Crystal; Space group; Case; Method; Remark; Result
HfO2(001) (monoclinic, clean surface); -; C atom (bonded to 3 H and C) of intact adsorbed EtOH, surface concentration Γ = 0.95 nm⁻²; r2SCAN ΔSCF on r2SCAN+rVV10 geometries; "not checked against measurements; the surface is metastable, as it has a lower form; at best metastable, as a reacted form is lower"; "core-level C 1s binding-energy shift (relative to C bonded to 3 H and C in gaseous EtOH) 0.26 eV; initial-state part of the C 1s shift (relative to C bonded to 3 H and C in gaseous EtOH) 1.40 eV; final-state (screening) part of the C 1s shift (relative to C bonded to 3 H and C in gaseous EtOH) -1.14 eV"
the reaction TaH2(Cp)* → TaH(Cp)* + H* on Si-terminated TaSi2(10-12); -; -; harmonic transition-state theory on rev-vdW-DF2; this method missed its lab check on barriers; log10 kb (s⁻¹ per site, unit coverages) at 300 °C 9.6
process HCl + GeF(OH)3 → HF + GeCl(OH)3 in the aqueous phase; -; purely implicit solvation in pure water, undissociated molecules at 1 M; DLPNO-CCSD(T)/CBS//B3LYP-D4 plus ωB97M-V/SMD solvation; "checked against only a few measurements; the continuum hydrates HF too weakly"; free-energy change ΔG from reactants to products at 25 °C -6.5 kJ mol⁻¹
reaction H2NCH2CH2NH2(g) → NH2CHCH2NH2(g) + H(g); -; parent molecule: ethylenediamine; ωB97M-V//ωB97X-D3(BJ); not checked against measurements; ΔE_diss(0 K) 3.81 eV
a-TiO2 (4.1 OH/nm²); -; "reaction C5H7O2* + H* → Hacac at a full inhibitor layer of acetylacetone (enol) (bound by Hacac + OH* → C5H7O2* + H2O; 2.0 per nm²), 1.46 nm² supercell"; HSE06-D3(BJ)//r2SCAN+rVV10; "r2SCAN+rVV10 missed its lab check on layers' densities and losses; one patch of a glass that a learned potential made"; "reaction energy to the adsorbed products 0.27 eV; E_rxn, separated final state 1.90 eV; desorption energy E_des of the gas-phase product 1.63 eV"
wurtzite GaN doped with 8.33% La on the cation sites; -; (0001) film, biaxial strain ε = 0%, one Ga44La4N48 quasirandom cell, no domain walls; LDA; the same calculation in r2SCAN+rVV10 missed its lab check; piezoelectric charge constant d33,f of a clamped film, perpendicular to the film plane 2.92 pm/V
alpha-quartz SiO2; -; bromine-for-oxygen substitution (Br(O)), μ_tot(q = +1) = 0 μB, μ_tot(q = 0) = 1 μB; HISS; such values missed their lab check; "vertical optical transition energy for electron ionization at q = 0 6.06 eV; vertical transition energy for radiative hole capture, initial charge state 0 2.91 eV"
SiH(NMe2)3 adsorbed on Ru(0001), with a quarter layer of O in hcp hollows (2×2); -; coverage 0.99 per nm², intact; r2SCAN+rVV10; "not checked against measurements; at best metastable, as a reacted form is lower in r2SCAN+rVV10"; E_slab+ads − E_slab − E_ads,free -1.88 eV
β-Si3N4; -; selenium-for-nitrogen substitution (Se(N)), lowest-energy configuration for each charge state; DD-r2SCAN; "a doubtful state; its two charges lie on unlike sites or axes; not checked against measurements"; "trap level Et − Ev (3-/-) 5.20 eV; shift per unit pressure of the (-1/-3) defect level measured from the valence band edge, ET − EV -28 meV/GPa; rate of change with pressure of EC − ET for the (-1/-3) level 42 meV/GPa"
O-deficient Sn-doped monoclinic HfO2 (P21/c), 3.12% of cations replaced by Sn and 1.56% of O sites vacant without charge compensation; -; fully relaxed Hf31SnO63 supercell, one special quasi-random structure; PBEsol; not checked against measurements; "shortest edge length of the pseudo-cubic unit cell 5.085 Å; length of the middle pseudocubic axis 5.186 Å; largest pseudocubic lattice parameter 5.269 Å"
reaction HCS⁺(g) → CS⁺(g) + H(g); -; -; ωB97M-V//ωB97X-D3(BJ); not checked against measurements; reaction energy for dissociation at 0 K 6.03 eV
Hf0.5Zr0.5O2 + 6.25 at.% Ce (cation basis), orthorhombic Pbca, antipolar; -; fully relaxed Hf15Zr15Ce2O64 supercell, one special quasi-random structure; r2SCAN+rVV10; -; "shortest edge length of the pseudo-cubic unit cell 5.042 Å; length of the middle pseudocubic axis 5.092 Å; largest pseudocubic lattice parameter 5.258 Å"
SiH3SiH2 adsorbed on the Mo(110) surface precovered with 8.0 × 10^14 O atoms/cm²; -; surface cell area 1.12 nm²; r2SCAN+rVV10//rev-vdW-DF2; "the same calculation in rev-vdW-DF2 missed its lab check on clean surfaces; the layer rearranges into a higher form than its reference, and a lower one may exist; an adsorbate has partly split"; "reaction energy of formation from gaseous SiH4 and gaseous H2 -2.34 eV; change in E_ads with respect to the pristine surface (positive = less strongly bound) 0.14 eV"
process Cl2 + Ga(OH)2(PH2)(H2O) → PH2Cl + GaCl(OH)2(H2O) in the aqueous phase; -; purely implicit solvation in pure water, undissociated molecules at 1 M; r2SCAN-D4/SMD//B3LYP-D4; checked against only a few measurements; free-energy change ΔG from reactants to products at 25 °C -268.2 kJ mol⁻¹
OH adsorbed on amorphous Si2N2O with 1.7 NH2, 3.4 OH and 3.4 NH per nm²; -; not dissociated, surface concentration 0.85E14 cm-2; r2SCAN+rVV10; "one small patch, and a learned potential made the glass; the surface is metastable, as it has a lower form; a bond of the surface opens"; "net atoms-in-molecules (Bader) charge on the adsorbate -0.85 e; change in vacuum level on adsorption 0.16 eV; adsorbate spin magnetic moment from Hirshfeld partitioning (absolute value) 0.00 Bohr magnetons"
ZnGaInO4; P2/m; silicon-for-gallium substitution paired with a vacant zinc site (Si(Ga)–Va(Zn)), -1 charge state, Ga and Zn arranged in ordered rows; r2SCAN; such values missed their lab check; "O 1s XPS binding energy shift from the pristine host (initial-state approximation, one atom 1.1 Å away from the defect center) -0.72 eV; mean initial-state O 1s binding energy shift of 2 atoms at 2.4 Å from the defect centre, relative to the pristine crystal 0.11 eV; O 1s XPS binding energy shift from the pristine host (initial-state approximation, one atom 2.5 Å away from the defect center) -1.07 eV; O 1s XPS binding energy shift from the pristine host (initial-state approximation, one atom 2.8 Å away from the defect center) -1.18 eV; O 1s XPS binding energy shift from the pristine host (initial-state approximation, one atom 3.1 Å away from the defect center) -0.79 eV; initial-state O 1s BE shift vs. pristine bulk (one atom at 3.2 Å from the defect center, lower-valued of 2 distinct environments there) -0.90 eV"
gaseous WF4(NH2); -; name: amidotetrafluorotungsten; ωB97M-V//ωB97X-D3(BJ); -; "cation relaxation energy (E_relaxed − E_neutral geometry) -0.46 eV; energy of the relaxed anion relative to the anion at the neutral geometry -0.56 eV"
wurtzite Al0.67Sc0.33N doped with Be on 18.8% of cation sites and charge-compensated by vacancies on 6.25% of the N sites; -; stress-free, Al23Sc16Be9N45 SQS supercell, one configuration, monodomain; r2SCAN+rVV10; not checked against measurements; "elastic constant C11 253 GPa; elastic constant C12 139 GPa; elastic constant C13 118 GPa; elastic constant C33 172 GPa; elastic constant C44 99 GPa"
bare Mo(110) versus amorphous Si3N4 with surface densities of 4.3 nm⁻² NH2 and 4.3 nm⁻² NH; -; "initial uptake of Mo(CO)6 after the inhibitor HCOOH (100 Pa; a layer with a one-molecule gap in each cell wherever it stays), 10 Pa precursor partial pressure"; transition-state theory on rev-vdW-DF2//r2SCAN+rVV10 (no better than guessing on published processes); "this method missed its lab check on sticking probabilities; first steps on ideal surfaces, not a film's selectivity; one patch of a glass that a learned potential made; the slab has a lower form; this approach missed its lab check on selectivity"; log10(R_Mo(110)/R_Si3N4) for uptake at 150 °C -5.4
CdS; P63mc; slip by 1/3[-12-10] on (10-10), between atomic planes 2.35 Å apart, under 2% tensile biaxial strain in the plane; PBEsol on r2SCAN geometries; not checked against measurements; γus (normal and lateral relaxation) 606 mJ/m²
bare α-Al2O3 (0001) substrate; -; "surface Al atom (bonded to 3 O, and to F of the adsorbate; 0.3 Å above the adsorbate-free surface's top heavy atom; one of 2 alike) beside the adsorbed product of the step MoF6 → MoF5* + F*, surface concentration Γ = 0.73 nm⁻²"; r2SCAN ΔSCF on r2SCAN+rVV10 geometries; "its lab check passed, but had no case like this; the product may have lower forms"; "binding energy offset of the aluminum 2p3/2 photoemission peak from the substrate's own peak 0.43 eV; initial-state contribution to the Al 2p3/2 core-level shift relative to the substrate peak 0.03 eV; final-state term of ΔEB(Al 2p3/2) relative to the substrate peak 0.40 eV"
molecular O2 trapped interstitially in an amorphous In/Ga/Zn oxide, In:Ga:Zn = 2:1:2; -; at a site beside a void where it rests at charge 0 as a triplet O2 molecule, with O bonded to Zn at 2.35 Å, and O bonded to In at 2.56 Å; r2SCAN; "a learned potential made the glass; not checked against measurements, and a related check on crystals missed; one site in one model"; "trap depth Ec − Et (2-/0) 0.32 eV; trap depth Ec − Et (-/0) 0.39 eV; trap depth Ec − Et (2-/-) 0.26 eV"
orthorhombic (Pca2_1) Hf0.5Zr0.5O2(111) ferroelectric capacitor with Ru(0001) electrodes at zero bias; -; abrupt monodomain MFM stack, ordered alloy of 6 cation layers, hcp Ru strained to the ferroelectric, 1/2 additional F per terminal cation at the top electrode, P taken relative to cubic fluorite and pointing away from that electrode; LDA on r2SCAN+rVV10 geometries; not checked against measurements; change in electron barrier height at the top interface relative to the stoichiometric interface -0.03 eV
h-BN; P63/mmc; magnesium-for-boron substitution (Mg(B)); DD-RSH-CAM; this method missed its lab check on levels; "zero-phonon energy for electron capture at a centre of charge 0 4.07 eV; Franck–Condon relaxation energy on electron trapping by the 0 charge state 0.78 eV; mean phonon energy of the q → q − 1 electron-capture transition with q = 0 131 meV; Huang–Rhys factor S (lower bound, electron capture, q = 0) 6.0; classical CC-diagram barrier to nonradiative electron trapping by a defect of charge 0 3.45 eV; photoluminescence peak energy for radiative recombination of a conduction-band electron with the defect in charge state 0 3.29 eV"
amorphous multicomponent oxide with In, Ga and Zn cations in a mole ratio of 1:1:2; -; "O atom (neighbours Zn at 1.88 Å (which has 4 O), Zn at 1.94 Å (4 O), Zn at 2.00 Å (4 O); 1.52 Å from the defect) at an O vacancy holding one H (charge -1; as H on metal; the missing O was bonded to 1 Ga and 2 Zn; nearest metals Zn at 1.6 Å, Zn at 1.9 Å, Ga at 2.0 Å, Zn at 2.9 Å and Ga at 3.3 Å)"; r2SCAN ΔSCF; "not checked against measurements; a learned potential made the glass; it may ionize in a larger cell; metals trap two of the electrons, and in HSE06 such forms are almost never as stable as charge +1; without the cell's charged background, about 0.2 eV higher per unit of positive charge"; XPS chemical shift ΔEb of the O 1s level relative to its mean in the defect-free film -1.36 eV
reaction BiCl(g) + e⁻ → Bi⁺(g) + Cl⁻(g) + e⁻; -; -; CCSD(T)//ωB97X-D3(BJ); "not checked against measurements; an atom's spin-orbit lowering may be too small"; reaction threshold energy from thermochemistry at 0 K 6.71 eV
chlorine-terminated Si(001)-2×1 surface with one germanium atom just beneath the reaction site; -; reaction H(g) + Cl* → HCl(g) (abstraction by a radical) at a surface Si atom, 2.36 nm² surface cell; RPBE//r2SCAN+rVV10; not checked against measurements; "adsorption energy before reaction (negative if bound) 0.05 eV; E(separated products) − E(separated reactants) -0.70 eV; pre-desorption reaction energy, from separated reactants to adsorbed products -0.65 eV; desorption energy E_des (gaseous product) -0.06 eV"
slab model of the monoclinic Hf0.5Zr0.5O2 (100) surface (P21/c, free-standing, 8 cation layers); -; Hf and Zr alternating from plane to plane, clean and uncapped; LDA on r2SCAN+rVV10 geometries; not checked against measurements; "γ_surf (mean of both faces) 1.92 J m⁻²; excess energy over the monoclinic bulk crystal (space group P21/c) 410.6 meV per cation; abs. face-to-face vacuum-level offset 0.00 eV"
the gas-phase reaction InH3(NCMe) → InH3 + MeCN; -; NCMe: acetonitrile; a collision-limit estimate on ωB97M(2)//PBE0-D3(BJ); not checked against measurements; "maximum possible log10 k∞ at 200 °C, k∞ in s⁻¹ 9.9; maximum possible log10 k∞ at 300 °C, k∞ in s⁻¹ 11.0; maximum possible log10 k∞ at 400 °C, k∞ in s⁻¹ 11.7"
orthorhombic (Pca2_1) HfO2(001) ferroelectric capacitor with Ti(0001) electrodes at zero bias; -; 8-cation-plane film, Ti (hcp) strained to match, abrupt contacts, single-domain state, P vs. cubic fluorite; r2SCAN+rVV10; not checked against measurements; normalized out-of-plane polarization P/P_bulk in the middle of the film 95 %
H/Si(100)-(2×1) at one H per dimer atom; -; reaction Si-H* + RuCpEt(CO)2 → Si-Ru(C5H5)(CO)2* + C2H6 (RuCpEt(CO)2 = dicarbonyl(cyclopentadienyl)(ethyl)ruthenium), 1.18 nm² supercell; HSE06-D3(BJ)//r2SCAN+rVV10; not checked against measurements; "ΔEr for forming the adsorbed products from the non-interacting reactants -2.31 eV; E(separated products) − E(separated reactants) -2.05 eV; desorption energy E_des of the gas-phase product 0.26 eV"
thermal ALD of Al3Ta on Al-terminated Al3Ta(110) from Ta((CH3)3CN)(N(CH3)2)3, then Al(CH3CH(CH2)CH3)3; -; doses: 10 Pa for 2 s then 100 Pa for 10 s, with 5 s purges; a mean-field microkinetic model on optB88-vdW//rev-vdW-DF2 (worse than guessing on published processes); "this model missed its lab check; growth from the precursor alone may be false; the model has no sink for the precursor's carbon, so any that stays limits growth; saturation is unsure, as dense layers rebuild the surface; the cycles deposit an excess of the co-reactant's metal, off the film's composition, with solid AlN favoured; the co-reactant alone keeps depositing its own metal"; "net Al loading per cycle at T = 300 °C 430000 atoms/nm²; net Ta loading per cycle at T = 300 °C 0.46 atoms/nm²"